Calculated properties

[RPBE//rev-vdW-DF2] Pt(CH3)3Cp adsorbed on Si-terminated PtSi(011) (axes b < a < c) precovered with 17.7 Pt per nm², slab area 1.58 × 10⁻¹⁴ cm² per cell (remark: the same calculation in rev-vdW-DF2 missed its lab check on clean surfaces): formation energy (against Pt(CH3)3Cp(g)) = -0.09 eV
[rev-vdW-DF2] Si-terminated (021) surface of C49-TiSi2 containing one Rh-on-Ti point defect at a depth of 1.0 Å, axes labelled so that a < c < b (remark: the real surface would probably be partly covered by its own adatoms): z(Rh) − z(top atoms of clean surface) = -1.42 angstrom, Rh off-centering distance = 0.44 angstrom, distance from the rhodium atom to its nearest silicon neighbor = 2.36 angstrom, Bader net atomic charge Q(Rh) = -0.92 e, maximum displacement of the host atoms = 0.40 angstrom
[rev-vdW-DF2] reaction SiH3Cl* → SiH2Cl* + H* on Si-terminated IrSi(011) (axes b < a < c) precovered with 2.5 CH2CHCH2 per nm², slab area 1.57 × 10⁻¹⁴ cm² per cell (remark: this method missed its lab check on clean surfaces' barriers; the layer rearranges into a higher form than its reference, and a lower one may exist; DFT didn't follow the whole path): activation energy from the adsorbed reactant = 0.35 eV, reverse reaction barrier with respect to separately adsorbed products = 2.45 eV, E_a,app (from the gas-phase reactant) = 0.04 eV, transition-state energy relative to that on the clean surface, both referenced to the gas phase = 0.44 eV
[DFT-r2SCAN] amorphous In-Ga-Zn-O (In:Ga:Zn = 2:3:1), Ga atom (bonded to 4 O; 2.75 Å from the defect) at an O vacancy (charge +2; the missing O was bonded to 2 In, 1 Ga and 1 Zn; nearest metals In at 2.3 Å, In at 2.6 Å, Zn at 2.7 Å, Ga at 2.7 Å and In at 3.4 Å) (remark: such values missed their lab check; a learned potential made the glass): ⁷¹Ga quadrupole coupling C_Q (eQV_zz/h) = 24.3 MHz, quadrupole asymmetry parameter η = 0.47
[r²SCAN+rVV10//rev-vdW-DF2] SiH3Cl adsorbate on Si-terminated NiSi2(111) bearing 9.5 Cl atoms nm⁻², slab area 1.15 × 10⁻¹⁴ cm² per cell (remark: the same calculation in rev-vdW-DF2 missed its lab check on clean surfaces; the surface itself rearranges): adsorption energy (negative values indicate binding) = -0.25 eV, E_ads − E_ads(clean surface), positive if weaker = 0.05 eV
[ωB97M-V//ωB97X-D3(BJ)] gas-phase dissociative ionization e⁻ + MoCl3(NMe2) → MoCl3 + NMe2⁺ (rearranged) + 2 e⁻ (remark: not checked against measurements): thermochemical threshold at 0 K = 8.52 eV
[r²SCAN-D4/SMD//B3LYP-D4] the aqueous cleavage of the Zn-O bond of Zn(OH)(H2O)2-OZn(OH)(H2O)2 (a cluster model of an oxide of In, Ga, Zn or Sn, such as IGZO or ITO) by H2PO4⁻, 3 further explicit waters, etchant at 1 mol/L, a path on which the metal first binds the new group (remark: this method missed its lab check; includes the metal's uptake of water; the metal may hold too few waters; forms with a further bridge, which can be much lower, were left out): ΔG of TS1 for Zn-O bond formation at 25 °C with respect to the separate reactants = -30.4 kJ mol⁻¹, relative Gibbs energy ΔG of INT2 (bond uncleaved, incoming non-water group bound to the metal, 25 °C, separated reactants as zero) = -38.9 kJ mol⁻¹, free energy of the third transition state (Zn-O bond breaking) with respect to the isolated reactants at 25 °C = -32.4 kJ mol⁻¹
[RPBE//rev-vdW-DF2] decomposition of HCHO* to HCO* + H* over Rh(111) in the presence of coadsorbed cyclopentadienyl (Cp) at 1.9 nm⁻², slab area 1.57 × 10⁻¹⁴ cm² per cell: activation energy from the adsorbed reactant = 0.13 eV, reverse reaction barrier with respect to separately adsorbed products = 0.59 eV
[ωB97X-D3(BJ)] the gas-phase protolysis RuCl4 + HI → RuCl3I + HCl: length of the reacting H–I bond in the second reactant = 1.61 angstrom, H-I Mayer BO (reacting bond, reactant 2) = 0.99
[r²SCAN on HSE06 geometries] θ-Al2O3 (C2/m), Hf on Al's site next to a vacancy of Al, charge -1, spin 1/2, on the Al site with 4 O at a mean 1.77 Å and the Al site with 6 O at a mean 1.93 Å, about Cs symmetry, nucleus: O with 2 Al at 1.89 to 1.90 Å, with the most spin (remark: in a test radical the isotropic part was over 25% off the all-electron value): isotropic ¹⁷O hyperfine constant A_iso = -102 MHz, uniaxial hyperfine constant b of the oxygen-17 nucleus (A∥ = a + 2b) = -129 MHz
[LC-ωPBE-D3(BJ)/SMD//B3LYP-D4] reaction of the HF2⁻ anion with Ga(NH2)2(NH3)–NHGa(NH2)2(NH3) (model compound for GaN) that cleaves the Ga–N linkage in water, plus 3 explicit H2O, etchant conc. 1 M, route beginning with attachment of the incoming group to the metal (remark: this method missed its lab check; the metal has fewer neighbors than in many solids, so may react far more easily than its film; the metal may hold too few waters; ωB97M-V's barriers on metals are below measured ones; forms with a further bridge, which can be much lower, were left out): ΔG‡ at 25 °C (maximum rise in G from the reactants or any prior minimum) = 56.1 kJ mol⁻¹, log10 k (Eyring, per bond, k in s⁻¹, 25 °C, 1 M etchant) = 3.0
[r²SCAN-D4//ωB97X-D3(BJ)] gas-phase dissociation WCl5(OtBu) → WCl4(OtBu) + Cl (remark: not checked against measurements): BDE(0 K) = 2.65 eV
[transition-state theory on rev-vdW-DF2//r²SCAN+rVV10] α-cristobalite SiO2(101) with a single-silanol surface concentration of 4.9 × 10¹⁴ cm⁻², reaction O-H* + LaCp3 → O-La(C5H5)2* + CpH (first ligand exchange), simulation box cross-sectional area: 1.63 nm2 (remark: r2SCAN+rVV10 missed its lab check on barriers; the products lie above the transition state): log10 of the rate constant (s⁻¹) for reaction from the adsorbed state at 100 °C = 5.7, log10 of the rate constant (s⁻¹) for reaction from the adsorbed state at 200 °C = 7.1, log10 of the rate constant (s⁻¹) for reaction from the adsorbed state at 300 °C = 8.0, log10 of the rate constant (s⁻¹) for reaction from the adsorbed state at 400 °C = 8.7
[HISS + one-dimensional multiphonon theory with HSE06 coupling] tetragonal strontium titanium trioxide, Ir_Ti, overall spin moment 1 μB when the defect charge is 0, 0 μB when it is -1 (remark: depends on the cell's size; may include a distortion of the host itself; from an extrapolated curve; other routes probably dominate; such values missed their lab check badly, and real capture can be far faster): direct nonradiative multiphonon hole capture cross section at T = 300 K, initial charge state -1 = 1.4e-20 cm²
[G0W0@ωB97X-D3(BJ)//ωB97X-D3(BJ)] gaseous Ta(NEt)Br3, name: tribromo(ethylimido)tantalum (remark: not checked against measurements): ionisation energy of occupied level 1, counted from the highest, degenerate levels grouped = 9.9 eV, ionisation energy of occupied level 2, counted from the highest, degenerate levels grouped = 10.7 eV, ionisation energy of occupied level 3, counted from the highest, degenerate levels grouped = 11.3 eV, ionisation energy of occupied level 4, counted from the highest, degenerate levels grouped = 11.4 eV, ionisation energy of occupied level 5, counted from the highest, degenerate levels grouped = 11.9 eV, ionisation energy of occupied level 6, counted from the highest, degenerate levels grouped = 12.4 eV
[RPBE] C11b MoSi2 with Mg substituted on Si sites at the (112)[1-10] symmetric tilt grain boundary, 0.82 nm² per solute atom (remark: not checked against measurements): Δ(2γ_int) per solute atom in the Rice-Wang model, solute at its most stable site on either fracture surface (negative = embrittling) = -0.62 eV
[ωB97M-V/SMD//B3LYP-D4] the second intermediate in the aqueous cleavage of the Sn-O bond of SnF3-OSn(OH)3 (a cluster model of SnO2) by HF2⁻, 3 further explicit waters, etchant at 1 mol/L, a path on which the metal first binds the new group; at this point: with the bond whole and a new group other than water on the metal: Sn-O WBO (bond to leaving group) = 0.44, IAO net charge q(Sn) of the central atom = 2.13 e, partial charge on the leaving oxygen from intrinsic atomic orbital analysis = -0.85 e
[DFT-HSE06] bixbyite diindium trioxide, H_i–N_O center, overall spin moment 1 μB when the defect charge is +3, 0 μB when it is +2, metastable arrangement when it is +3 (remark: it has rearranged away from the named sites; one charge is never the lowest (negative U); the pair isn't bound at some charges; one vibration describes it poorly; such values missed their lab check): Huang–Rhys factor in charge state +3, starting from the geometry of charge state +2 = 46, effective phonon energy ħΩ in charge state +3, along the +3/+2 configuration coordinate = 22 meV, Huang–Rhys factor in charge state +2, starting from the geometry of charge state +3 = 45, effective phonon energy ħΩ in charge state +2, along the +3/+2 configuration coordinate = 27 meV, emission FWHM at 0 K for electron capture in charge state +3 = 0.45 eV
[rev-vdW-DF2] clean rutile GeO2(110) slab, ordered monolayer of the alcohol C12H26O (R-OH → RO* + H*, R = dodecyl, H* on a surface anion), packing density 2.8 molecules/nm², 1 per supercell (remark: this kind of calculation missed its lab check; sensitive to the slab's thickness): film thickness from the topmost atom of the uncoated substrate to the topmost atom of the monolayer, ignoring hydrogen = 8.6 angstrom
[r²SCAN on r²SCAN+rVV10 geometries] bare anatase TiO2(101), surface O atom (bonded to 3 Ti, and to Si of the adsorbate; 0.3 Å below the adsorbate-free surface's top heavy atom) beside intact adsorbed SiF4, coverage 0.86 per nm² (remark: at best metastable, as a reacted form is lower): Bader charge on O in the ground state = -1.44 e, net Bader charge of the core-ionized oxygen atom, core-hole charge included = -0.88 e
[DD-RSH-CAM] ordered In0.25Al0.75As (P-43m), Ru_In, atomically ordered alloy: maximum stable charge state = 1 e, lowest stable charge state q = -2 e
[r²SCAN+rVV10//rev-vdW-DF2] H loss from SiH3Cl* to give SiH2Cl* and H* on the Si-terminated (10-12) facet of TaSi2 already carrying 7.9 Br adatoms per nm², slab area 1.53 × 10⁻¹⁴ cm² per cell (remark: the same calculation in rev-vdW-DF2 missed its lab check on clean surfaces' barriers; the layer has a lower arrangement that the search missed; the surface itself rearranges; may include a further rebuilding of the surface): E_a,app (from the gas-phase reactant) = 0.83 eV
[HSE06 ΔSCF] pseudomorphic Si0.5Ge0.5/Si(001), Ge atom (bonded to 3 Si at 2.40 to 2.49 Å; 2.1 Å from the defect's centre; 7.8 Å into the Si0.5Ge0.5 from the other interface) at a Si vacancy (charge -1; spin moment 1 μB; 7.7 Å into the Si0.5Ge0.5 from the interface) in a stack (remark: atoms' shifts narrowly missed their lab check; one small model of the interface; the mean of any spin-split line): Ge 2p binding energy shift referenced to the average in the interior of defect-free Si0.5Ge0.5 = -0.85 eV
[RPBE//rev-vdW-DF2] forward step from cyclo[CCHCH2CHCHCHCHCH]* to cyclo[CCCH2CHCHCHCHCH]* + H* on the Al/Cu-terminated (101) surface of θ-CuAl2: activation energy from the adsorbed reactant = 1.03 eV
[r²SCAN+rVV10 on rev-vdW-DF2 geometries] bare (110)-oriented NiAl surface, ordered monolayer of the thiol C11H24S (R-SH → RS* + ½ H2, R = undecyl) (remark: this kind of calculation missed its lab check): energetically most favourable coverage on a per-molecule basis, of 3.46 and 4.33 = 3.46 molecules/nm²
[DD-PBE0 on HSE06 geometries] monoclinic HfO2 (P21/c), F on O's site next to Ti on Hf's site, charge -1, spin 1, on the O site with 3 Hf at a mean 2.08 Å, about C1 symmetry, nucleus: Hf with 7 O at 2.07 to 2.27 Å, 3.31 Å from the atom with the most spin: local spin population from Voronoi analysis = 0.011 electrons
[DFT-HSE06] c-elemental silicon, Cr_i–Au_Si center, charge +1, spin 1, about C3v symmetry, nucleus: Si with 3 Si at 2.35 to 2.40 Å, 1 Au at 2.49 Å and 1 Cr at 2.72 Å, 2.72 Å from the atom with the most spin, mean of 3 alike (remark: may be spin-contaminated; the isotropic part lacks core polarization): isotropic ²⁹Si hyperfine parameter A_iso = 58.6 MHz, A_dip(²⁹Si) (A∥ = A_iso + 2A_dip) = 12.6 MHz
[ωB97M-V//ωB97X-D3(BJ)] gas-phase ion-pair formation e⁻ + NbCl4(OtBu) → NbCl4⁻ + OtBu⁺ (rearranged) + e⁻ (remark: not checked against measurements): thermochemical threshold at 0 K = 6.48 eV
[DFT-HSE06] V_O + Cl near the interface of a-HfO2 on a-SiO2, 0.3 Å into the a-HfO2 from interface 1 (remark: one site in one model): net spin magnetic moment in charge state 0 = 1 μ_B, shortest bond length of the Cl atom, to Si, charge state 0 = 2.058 angstrom, IAO atomic charge of Cl for the defect in charge state 0 = -0.17 e, largest local magnetic moment by Hirshfeld analysis, on Hf, charge state 0 = 0.48 μ_B
[DFT-PBEsol] rutile TiO2 with 1 Ti replaced by V and 1 O by N in a supercell of 16 formula units, most stable ordering identified (Cm), optimized at zero stress (remark: not checked against measurements): ω_min of the optical phonons at Γ (48-atom cell, nonanalytic term excluded) = 63 cm⁻¹, highest Γ-point optical phonon frequency (48-atom cell, without LO-TO splitting) = 962 cm⁻¹
[binary-encounter-Bethe (BEB) theory on G0W0 levels//ωB97X-D3(BJ)] gaseous SnMe3(NCO), name: (isocyanato)trimethyltin (remark: this method missed its lab check): peak total electron-impact ionisation cross-section = 18.0 Å²
[PBEsol ΔSCF on r²SCAN+rVV10 geometries] adsorbate-free β-Si3N4(0001), surface Si atom (bonded to 3 N, and to F of the adsorbate; 0.4 Å below the adsorbate-free surface's top heavy atom) beside intact adsorbed hexafluorobutadiene, surface coverage 0.67 nm⁻² (remark: its lab check passed, but had no case like this; the surface is metastable, as it has a lower form; at best metastable, as a reacted form is lower): Si 2p3/2 binding energy (referenced to the vacuum level of the adsorbate-free surface, calibrated to one measured line) = 108.69 eV, silicon 2p3/2 core-electron binding energy shift (ΔCEBE) from the same level in the substrate = 1.96 eV